DFT results

formula, space group, method, result
AlTe, Fmm2, r²SCAN+rVV10, Al 3p PDOS per atom integrated over occupied states 1.9; Te 5s PDOS per atom integrated over occupied states 1.7; VBM-referenced center of mass of the occupied Te 5s partial DOS -11.49 eV; Te 5p PDOS per atom integrated over occupied states 4.3; VBM-referenced center of mass of the occupied Te 5p partial DOS -3.00 eV
K3Mn2SnCl9, "P-3m1, trigonal", r²SCAN+U+rVV10, K 3p PDOS per atom integrated over occupied states 6.0; VBM-referenced center of mass of the occupied K 3p partial DOS -13.44 eV; Mn 3d PDOS per atom integrated over occupied states 5.2; VBM-referenced center of mass of the occupied Mn 3d partial DOS -3.48 eV; Sn 5s PDOS per atom integrated over occupied states 1.9; VBM-referenced center of mass of the occupied Sn 5s partial DOS -4.58 eV
ScAuSi, P63mc, r²SCAN, Sc 3d PDOS per atom integrated over occupied states 1.9; occupied Sc 3d band centre relative to E_F -3.20 eV; Au 5d PDOS per atom integrated over occupied states 9.5; occupied Au 5d band centre relative to E_F -6.45 eV; Si 3p PDOS per atom integrated over occupied states 3.4; occupied Si 3p band centre relative to E_F -4.08 eV
Y6SiAs2S3, "C2/m, monoclinic", r²SCAN, Y 4d PDOS per atom integrated over occupied states 2.0; Si 3p PDOS per atom integrated over occupied states 3.2; occupied Si 3p band centre relative to E_F -1.89 eV; As 4s PDOS per atom integrated over occupied states 1.5; occupied As 4s band centre relative to E_F -11.30 eV; As 4p PDOS per atom integrated over occupied states 3.9
Ba2CuWO6, "C2, monoclinic", r²SCAN+U, O 2p PDOS per atom integrated over occupied states 5.1; VBM-referenced center of mass of the occupied O 2p partial DOS -2.40 eV
NaGa3Te5, "R32, rhombohedral", r²SCAN+rVV10, Ga 4s PDOS per atom integrated over occupied states 1.2; VBM-referenced center of mass of the occupied Ga 4s partial DOS -6.78 eV; Ga 4p PDOS per atom integrated over occupied states 1.9; Te 5s PDOS per atom integrated over occupied states 1.7; VBM-referenced center of mass of the occupied Te 5s partial DOS -10.66 eV; Te 5p PDOS per atom integrated over occupied states 4.3
β-krypton difluoride, -, r²SCAN+rVV10, Kr 4p PDOS per atom integrated over occupied states 4.8; VBM-referenced center of mass of the occupied Kr 4p partial DOS -3.59 eV; F 2p PDOS per atom integrated over occupied states 5.4; VBM-referenced center of mass of the occupied F 2p partial DOS -1.89 eV
magnesium molybdate, "P2/c, monoclinic", r²SCAN, Mo 4d PDOS per atom integrated over occupied states 3.3; VBM-referenced center of mass of the occupied Mo 4d partial DOS -4.09 eV; O 2p PDOS per atom integrated over occupied states 4.9; VBM-referenced center of mass of the occupied O 2p partial DOS -2.23 eV
C12H12N2Te2, "P-1, triclinic", r²SCAN+rVV10, Te 5s PDOS per atom integrated over occupied states 1.8; VBM-referenced center of mass of the occupied Te 5s partial DOS -10.79 eV; Te 5p PDOS per atom integrated over occupied states 3.8; VBM-referenced center of mass of the occupied Te 5p partial DOS -2.46 eV
CH10AlFN2O6P2, Cmcm, r²SCAN+rVV10, F 2p PDOS per atom integrated over occupied states 5.7; VBM-referenced center of mass of the occupied F 2p partial DOS -3.49 eV
Cs8Sb2Se, Immm, r²SCAN+rVV10, Cs 5p PDOS per atom integrated over occupied states 6.0; VBM-referenced center of mass of the occupied Cs 5p partial DOS -10.04 eV; Sb 5s PDOS per atom integrated over occupied states 1.8; VBM-referenced center of mass of the occupied Sb 5s partial DOS -7.15 eV; Sb 5p PDOS per atom integrated over occupied states 4.8; VBM-referenced center of mass of the occupied Sb 5p partial DOS -0.39 eV
hexagonal dinickel silicide, -, r²SCAN, Ni 3d PDOS per atom integrated over occupied states 8.9; occupied Ni 3d band centre relative to E_F -2.43 eV; Si 3p PDOS per atom integrated over occupied states 3.1; occupied Si 3p band centre relative to E_F -5.04 eV
Sr3Au4In2Ga2, "P-3m1, trigonal", r²SCAN, Au 5d PDOS per atom integrated over occupied states 9.7; occupied Au 5d band centre relative to E_F -4.77 eV; In 5s PDOS per atom integrated over occupied states 1.5; occupied In 5s band centre relative to E_F -5.21 eV; In 5p PDOS per atom integrated over occupied states 2.1; occupied In 5p band centre relative to E_F -2.89 eV
V3Cr2Mn, "P4/mmm, tetragonal", r²SCAN, V 3d PDOS per atom integrated over occupied states 3.9; occupied V 3d band centre relative to E_F -1.64 eV; Cr 3d PDOS per atom integrated over occupied states 5.2; occupied Cr 3d band centre relative to E_F -1.59 eV; Mn 3d PDOS per atom integrated over occupied states 5.9; occupied Mn 3d band centre relative to E_F -2.13 eV
Ti3PdIn2, P4/mmm, r²SCAN, Ti 3d PDOS per atom integrated over occupied states 2.9; occupied Ti 3d band centre relative to E_F -1.75 eV; Pd 4d PDOS per atom integrated over occupied states 9.2; occupied Pd 4d band centre relative to E_F -3.84 eV; In 5s PDOS per atom integrated over occupied states 1.1; occupied In 5s band centre relative to E_F -6.54 eV
Ta2PdSe7, "C2/m, monoclinic", r²SCAN+rVV10, Pd 4d PDOS per atom integrated over occupied states 8.8; occupied Pd 4d band centre relative to E_F -3.98 eV; Ta 5d PDOS per atom integrated over occupied states 3.7; Se 4p PDOS per atom integrated over occupied states 4.3; occupied Se 4p band centre relative to E_F -3.42 eV
ZrTi5, "P-62m, hexagonal", r²SCAN, Zr 4d PDOS per atom integrated over occupied states 3.4; occupied Zr 4d band centre relative to E_F -1.71 eV; Ti 3d PDOS per atom integrated over occupied states 2.9; occupied Ti 3d band centre relative to E_F -1.34 eV
Pd4B, "C2/c, monoclinic", r²SCAN, Pd 4d PDOS per atom integrated over occupied states 9.3; occupied Pd 4d band centre relative to E_F -2.93 eV; B 2p PDOS per atom integrated over occupied states 2.2; occupied B 2p band centre relative to E_F -5.18 eV
Y8SiTe3Se3, "R-3m, rhombohedral", r²SCAN+rVV10, Y 4d PDOS per atom integrated over occupied states 2.2; occupied Y 4d band centre relative to E_F -2.97 eV; Si 3p PDOS per atom integrated over occupied states 3.2; occupied Si 3p band centre relative to E_F -2.16 eV; Te 5s PDOS per atom integrated over occupied states 1.6; occupied Te 5s band centre relative to E_F -12.66 eV
WPt6Ga, P4/mmm, r²SCAN, W 5d PDOS per atom integrated over occupied states 4.7; occupied W 5d band centre relative to E_F -4.22 eV; Pt 5d PDOS per atom integrated over occupied states 8.9; occupied Pt 5d band centre relative to E_F -4.12 eV; Ga 4s PDOS per atom integrated over occupied states 1.3; occupied Ga 4s band centre relative to E_F -7.53 eV
HoErO2Se, "P2_1/m, monoclinic", r²SCAN, Se 4p PDOS per atom integrated over occupied states 4.8; VBM-referenced center of mass of the occupied Se 4p partial DOS -1.43 eV
Pd2PtSn, "P4/mmm, tetragonal", r²SCAN, Sn 5p PDOS per atom integrated over occupied states 2.4; occupied Sn 5p band centre relative to E_F -4.64 eV
rhombohedral Sb2Te3, R-3m, r²SCAN+rVV10, Sb 5s PDOS per atom integrated over occupied states 1.9; VBM-referenced center of mass of the occupied Sb 5s partial DOS -9.21 eV; Sb 5p PDOS per atom integrated over occupied states 2.8; Te 5s PDOS per atom integrated over occupied states 1.9; VBM-referenced center of mass of the occupied Te 5s partial DOS -11.42 eV; Te 5p PDOS per atom integrated over occupied states 4.3
PtCu4Ga, "P-3m1, trigonal", r²SCAN, Ga 4p PDOS per atom integrated over occupied states 2.8; occupied Ga 4p band centre relative to E_F -4.24 eV